First-principles data

crystal & space group & case & theory & remark & result \\
\hline
rhombohedral InGaZnO$_{4}$ (R3m) with Mn substituting for 11.1% of the Ga (1.4×10²¹ dopants per cm³) & - & crystal with Ga and Zn in separate layers, periodic array of neutral dopants, at the undoped r2SCAN lattice, no spin-orbit coupling & TASK on r2SCAN geometries & not checked against measurements & Mn character of the CBM 1.1 %; CBM exchange splitting ΔE$_{ex}$ (minority − majority) 0.035 eV \\
cubic Y2O3 & Ia-3 & Si on Y's site next to Zr on Y's site, charge +1, spin 1/2, on the Y site with 6 O at a mean 2.28 Å and the Y site with 6 O at a mean 2.28 Å, about C1 symmetry, nucleus: O with 4 Y at 2.24 to 2.31 Å, 4.25 Å from the atom with the most spin & r2SCAN on HSE06 geometries & this charge is never the stable one; in a test radical the isotropic part was over 25% off the all-electron value & ¹⁷O isotropic hyperfine coupling constant -12.6 MHz; anisotropic ¹⁷O hyperfine coupling constant b (A∥ = a + 2b) -2.64 MHz \\
a-InGaZnO$_{4}$ with 6.9 surface OH sites per nm² & - & band of the Ga-O stretch of O bonded to Ga, Hf, In and Zn (mixed with the Zn-O stretch of O bonded to Ga, Hf, In and Zn; one mode per cell) at the reacting site after the step O-HfCl3* + H2O → O-HfCl2(OH)* + HCl (earlier: HfCl4 binds at O-H and loses Cl as HCl), 1.2 nm² cell & PBEsol & not checked against measurements; one small patch, and a learned potential made the glass; other bonds also changed, which the equation doesn't show; the product may have lower forms & integrated IR absorption intensity per cell, polarised along the surface normal 0.7 km/mol \\
hydroxylated m-HfO$_{2}$($\bar{1}$11) with terminal and bridging OH coverages of 2.3 and 2.3 nm⁻² & - & reacted SiI4 (split into I3Si (on Hf and O) and I (on Hf)), coverage 0.76 per nm² & r2SCAN on r2SCAN+rVV10 geometries & other products may be lower & ΔE$_{vac}$ (adsorbate-covered minus adsorbate-free surface) 0.19 eV \\
CF$_{4}$ on a free-standing WS$_{2}$ monolayer & - & coverage 0.72 per nm², intact & r2SCAN+rVV10 & - & E$_{def}$,surf 0.00 eV; E(adsorbate in adsorbed geometry) − E(relaxed free adsorbate) 0.00 eV; interaction energy of the deformed adsorbate and surface -0.19 eV; change in nonlocal dispersion energy on adsorption -0.15 eV; ΔZPE of adsorption 0.01 eV; highest harmonic vibrational frequency of the adsorbate 1239 cm⁻¹ \\
bare Ni(111) & - & ordered monolayer of the carboxylic acid C13H26O2 (R-COOH → RCOO* + ½ H2, R = dodecyl), 5.5 molecules per nm², 2 per cell & BEEF-vdW on rev-vdW-DF2 geometries & this kind of calculation missed its lab check; such changes were mostly too negative & change in work function after coating (Δφ) -1.34 eV \\
the aqueous cleavage of the Ge-Ge bond of GeH2(GeH3)-GeH3 (a cluster model of germanium) by HF2⁻ & - & 1 further explicit water, etchant at 1 mol/L, direct path with no adduct & ωB97M-V/C-PCM//B3LYP-D4 & this method missed its lab check; with so few waters the separated reactants lie too high, so the etchant seems too reactive & G(reactant complex) − G(separated reactants) at 25 °C 39.1 kJ mol⁻¹; Gibbs energy of the transition state relative to the separated reactants (2 Ge-F bonds form, Ge-Ge breaks and H transfer, 25 °C) 147.6 kJ/mol; Gibbs free energy of the product complex relative to the separated reactants at 25 °C 40.7 kJ mol⁻¹ \\
diamond cubic Si & Fd$\bar{3}$m & Pt$_\text{Si}$–Ga$_\text{Si}$ pair, in its lowest form at each charge & DD-r2SCAN & - & (0/+) thermodynamic transition level above the valence band edge 0.43 eV; linear pressure coefficient of ε(+1/0) − E$_{VBM}$ 1 meV/GPa; pressure coefficient of the energy separation from the (+1/0) level up to the CBM -18 meV/GPa \\
the reaction RuOF4* → RuF4* + O* on Ru(0001) precovered with 23.6 B per nm² & - & 1.02 nm² cell & r2SCAN+rVV10//rev-vdW-DF2 & the same calculation in rev-vdW-DF2 missed its lab check on clean surfaces' barriers; the layer has a lower arrangement that the search missed; the surface itself rearranges; the layer rearranges into a higher form than its reference, and a lower one may exist; the search may have missed a lower arrangement of the layer; further bonds break past the saddle & apparent activation energy relative to the gas-phase reactant -5.27 eV \\
c-In$_{2}$O$_{3}$ & - & Zr$_\text{In}$–Ga$_\text{In}$ pair, charge +1, on the In site with 6 O at 2.18 Å and the In site with 6 O at 2.13 to 2.23 Å & r2SCAN & such values missed their lab check, which had only other elements & In 3d binding energy shift relative to defect-free bulk in the initial-state approximation (single atom 2.8 Å from the defect centre) 0.39 eV; In 3d binding energy shift relative to defect-free bulk in the initial-state approximation (single atom 3.8 Å from the defect centre) 0.27 eV; In 3d binding energy shift relative to defect-free bulk in the initial-state approximation (single atom 3.9 Å from the defect centre) 0.45 eV; In 3d binding energy shift relative to defect-free bulk in the initial-state approximation (single atom 4.5 Å from the defect centre) 0.22 eV; In 3d binding energy shift relative to defect-free bulk in the initial-state approximation (single atom 4.6 Å from the defect centre) 0.23 eV; In 3d binding energy shift relative to defect-free bulk in the initial-state approximation (single atom 5.3 Å from the defect centre) 0.41 eV \\
amorphous In-Ga-Zn oxide (In:Ga:Zn = 1:2:1) & - & O atom (of those within 4 Å) whose 1s level changes most at an O vacancy holding one H (charge -1; with two electrons trapped on metals) & LAK on r2SCAN geometries & such values missed their lab check; a learned potential made the glass; some sites may ionize in a larger cell; some sites aren't minima in HSE06; some sites include a lasting rearrangement of the glass; most sites are probably less stable than at charge +1 & absolute value of C_Q(¹⁷O), averaged over 28 sites 4.03 MHz; smallest magnitude of C_Q = e²qQ/h for ¹⁷O among 28 sites 0.99 MHz; max abs(C_Q) of ¹⁷O over 28 sites 5.70 MHz; 1σ variation over 28 sites in the unsigned ¹⁷O NMR quadrupolar coupling C_Q 1.11 MHz; ¹⁷O NMR quadrupolar coupling magnitude abs(C_Q), averaged over the 5 sites with 2 O–Ga and 1 O–Zn bonds each 4.65 MHz; ¹⁷O NMR quadrupolar coupling magnitude abs(C_Q), averaged over the 5 sites with 1 O–In and 2 O–Ga bonds each 4.86 MHz \\
a-InZnO (In:Zn = 5:1) & - & Zn atom (bonded to 4 O; 3.84 Å from the defect) at an O vacancy holding one H (charge -1; as H on metal; the missing O was bonded to 4 In; nearest metals In at 1.9 Å, In at 2.0 Å, In at 2.3 Å, In at 2.9 Å and Zn at 3.7 Å) & r2SCAN & not checked against measurements; a learned potential made the glass; it may ionize in a larger cell; metals trap two of the electrons, and in HSE06 such forms are almost never as stable as charge +1; without the cell's charged background, about 0.2 eV higher per unit of positive charge; with the core hole its sign may differ & initial-state Zn 1s core-level shift (CLS) from the mean Zn binding energy in the defect-free film -0.39 eV; Zn 1s binding energy shift in the initial-state approximation, relative to the same atom without the defect -0.28 eV \\
lone Sn atom on a free-standing 1H-MoS$_{2}$ sheet, one layer thick, with Re substituting for one Mo & - & - & RPBE on r2SCAN+rVV10 geometries & the same calculation in r2SCAN+rVV10 missed its lab check & energy at the penetration transition state, referenced to the free atom 4.88 eV; E$_{TS}$ for penetration vs. adatom on the pristine sheet 5.52 eV \\
B diffusion along the Σ11 (113)[1-10] symmetric tilt grain boundary in bcc W & - & - & PBEsol & the same calculation in r2SCAN missed its lab check & segregation energy, E$_{seg}$, with respect to the most stable bulk site in W (negative for attraction) -4.42 eV \\
an O vacancy near the interface of Al2O3 on Si(001) & - & 6.7 Å into the amorphous Al2O3 from interface 2, the lower (001) face of Si against Al2O3, at a site bonded to 3 Al & HISS & one site in one model; a lower structure may be missing; the same calculation in HSE06 missed its lab check & defect level (+2/+1) above E$_{V}$ of silicon 1.00 eV \\
hydroxylated anatase TiO2(001), with 4.7 terminal OH per nm² & - & surface Ti atom (bonded to 4 O, and to 2 F of the adsorbate; 1.6 Å below the adsorbate-free surface's top heavy atom) beside reacted NF3 (split into NO (with O from the slab, with no bond to the surface) and 3 × F (on Ti)), coverage 0.78 per nm² & r2SCAN ΔSCF on r2SCAN+rVV10 geometries & its lab check passed, but had no case like this; the real surface's full reconstruction is left out; other products may be lower; less sure for a transition metal in a compound & Ti 2p3/2 binding energy shift relative to the substrate peak 0.16 eV; initial-state term of ΔE$_{B}$(Ti 2p3/2) relative to the substrate line -0.17 eV; ΔBE_final(Ti 2p3/2) vs. substrate peak 0.33 eV \\
GeO2 on Ge(001) & - & Ge dangling bond (backed by three Ge) (charge 0; spin moment 1 μB; 1.5 Å into the Ge from the interface; nearest its centre are Ge at 0.0 Å, Ge at 2.4 Å and Ge at 2.4 Å) in a stack & PBEsol on HSE06 geometries & atoms' shifts narrowly missed their lab check; one small model of the interface & mean initial-state Ge 2p core-level shift (CLS) in binding energy due to the defect for 2 atoms at 3.9 Å from its centre -0.01 eV; mean initial-state Ge 2p core-level shift (CLS) in binding energy due to the defect for 4 atoms at 4.1 Å from its centre 0.01 eV; change in initial-state O 1s binding energy caused by the defect at one atom 4.3 Å from its centre -0.02 eV; change in initial-state Ge 2p binding energy caused by the defect at one atom 4.3 Å from its centre -0.01 eV \\
the gas-phase silylation RhCl(CO)2 + Si2Cl6 → Rh(SiCl3)(CO)2 + SiCl4 & - & - & ωB97X-D3(BJ) & an atom bridges the metal and another atom in the product & new Rh–Si bond length in the first product 2.24 angstrom; Mayer bond index for the Rh-Si bond formed in the first product 0.88; Hirshfeld partial charge on the Rh atom of the first product 0.06 e \\
GeSe$_{2}$ in non-crystalline form & - & one HCl molecule, at one cell's bottleneck, centred 1.99 Å from the nearest atom of the undisturbed glass, closest contact H to Se 2.02 Å, at the transition state & r2SCAN+rVV10 & a learned potential made the glass; a lower path may be missing & largest harmonic wavenumber of the guest species with the host immobilized 2170 cm⁻¹; 2nd highest guest harmonic frequency in the frozen-host approximation 520 cm⁻¹; harmonic wavenumber ν̃ of the 3rd highest guest mode in a rigid glass matrix 470 cm⁻¹; 4th highest harmonic vibrational wavenumber of the guest in the rigid glass 210 cm⁻¹; 5th highest harmonic vibrational wavenumber of the guest in the rigid glass 110 cm⁻¹ \\
a single Mn adatom on Pt(100) & - & - & r2SCAN+rVV10 & - & d(ad–Pt), shortest, most stable site 2.55 angstrom; h$_{ad}$ at the global-minimum site (zero at the clean surface's outermost atom) 1.62 angstrom; Bader charge at the most stable site 0.95 e; abs(μ$_{spin}$) on the adatom (Hirshfeld, lowest site) 4.44 μB \\
PtSSe over HfS$_{2}$ (Se, Pt and S planes from the bottom up) at the AbC AcB/AbC BaC midpoint stacking & - & sites lettered from the bottom, anions in capitals, strained to a common lattice & LDA & not checked against measurements & stacking energy ΔE$_{stack}$ relative to the AbC AcB registry 24.97 meV per unit cell; interlayer distance between facing atomic planes 3.030 angstrom; out-of-plane potential difference (top minus bottom, in vacuum) -667.3 mV \\
Hf impurity at the Sigma 11 (113) symmetric tilt boundary about [1$\bar{1}$0] in fcc Cu & - & one solute atom per 0.85 nm² & RPBE & only its sign in r2SCAN was checked against measurements & solute-induced change in the work of separation per solute atom in the Rice-Wang model, lowest-energy site on either fracture surface (negative = embrittling) 0.21 eV \\
γ-InSe:Sn (R3m) with 6.25% of In replaced by Sn (1.1 × 10^21 cm^-3) & - & bulk layered crystal, periodic array of neutral dopants, site beside 3 Se and 1 In (in its layer's upper half, along z), at the undoped r2SCAN+rVV10 lattice, site symmetry 3m, no spin-orbit coupling & HSE06 on r2SCAN+rVV10 geometries & not checked against measurements; another form is close in energy, and other methods may prefer it; unreliable, as the coarse k-mesh may polarize the carriers falsely; its carriers are neither clearly free nor bound & supercell magnetic moment per dopant atom 0.69 μB; local spin moment m_Sn 0.12 μB; contribution of Sn's neighbours to the magnetic moment 0.28 μB \\
Ge(001) 2×1 surface without co-adsorbates & - & reaction I* + H* → HI(g) (recombinative desorption) at the two atoms of one dimer (Ge-I and Ge-H), 2.56 nm² cell & r2SCAN+rVV10 & - & zero-point energy correction to the reaction energy to the separated products -0.08 eV \\